DFT results

MgCdO2 in P4/mmm, (110) surface, 11.5 Å film; PET-OMAD-S (machine-learned potential); E$_{surf}$ 0.56 J m⁻²
ordered Mg$_{0.8}$Zn$_{0.2}$O in I4/mmm, (110) slab, 4.2 Å thin film; MACE-MPA-0+D3(BJ) (machine-learned potential); E$_{surf}$ 1.12 J m⁻²
ordered Ga$_{1.5}$Al$_{0.5}$S$_3$ in Cm, (010) slab, 7.3 Å thin film; DFT (PBE) (remark: doubtful: the cells may differ in a second way, such as a distortion that only some of them made, so their differences needn't come from the stated change); E$_{surf}$ 0.30 J m⁻²
m-zirconia, (010) slab, 7.8 Å thin film; PET-OMAD-S (machine-learned potential); E$_{surf}$ 2.45 J m⁻²; vs experimental value: ZrO2 (monoclinic, P21/c): mean surface energy 2.9 J/m² (surface enthalpy, hydrated surface, averaged over facets, calorimetry on nanoparticles)
ordered NiGe$_{0.5}$Si$_{0.5}$ in Pmn2$_1$, (100) slab, 6.7 Å thin film; PET-OMat-S (machine-learned potential); E$_{surf}$ 1.52 J m⁻²
ordered Al$_{0.25}$Ga$_{0.75}$As in Cm, (010) slab, 4.0 Å thin film; DFT-LDA; E$_{surf}$ 0.66 J m⁻²
hexagonal niobium diboride, (11$\bar{2}$0) slab, 10.8 Å thin film; DFT-LDA (remark: doubtful: it includes the strain energy of another functional's geometry); E$_{surf}$ 3.18 J m⁻²
CuAgO in P4$_3$22, (100) slab, 13.2 Å thin film; DFT (PBEsol); E$_{surf}$ 0.79 J m⁻²
fcc cobalt, (111) slab, 12.2 Å thin film; DFT (PBE); E$_{surf}$ 2.09 J m⁻²; vs experimental value: Co (Fm-3m): mean surface energy 1.95 J/m² (solid at melting point)
orthorhombic molybdenum digermanide, (010) slab, 5.2 Å thin film; PET-OMAD-S (machine-learned potential); E$_{surf}$ 1.95 J m⁻²
ordered PtGe$_{0.5}$Si$_{0.5}$ in Pmc2$_1$, (010) slab, 17.9 Å thin film; DFT-LDA; E$_{surf}$ 2.06 J m⁻²
MoTiGe$_2$Si$_2$ in C2, (100) slab, 6.3 Å thin film; vdW-DF-cx (remark: doubtful: it includes the strain energy of another functional's geometry); E$_{surf}$ 1.95 J m⁻²
Hf3TiCN3 in P4mm, (110) surface, 6.8 Å film; r²SCAN+rVV10 (remark: doubtful: it includes the strain energy of another functional's geometry); E$_{surf}$ 1.91 J m⁻²
NiPdGe$_2$ in Pmn2$_1$, (100) slab, 7.0 Å thin film; DFT (PBE) (remark: doubtful: it includes the strain energy of another functional's geometry); E$_{surf}$ 1.22 J m⁻²
ε-InAu$_3$, (100) slab, 4.7 Å thin film; revPBE+D3 (remark: doubtful: it includes the strain energy of another functional's geometry); E$_{surf}$ 1.47 J m⁻²
Zn2SSe in R3m, (11-20) surface, 3.9 Å film; DFT-LDA (remark: doubtful: it includes the strain energy of another functional's geometry); E$_{surf}$ 0.58 J m⁻²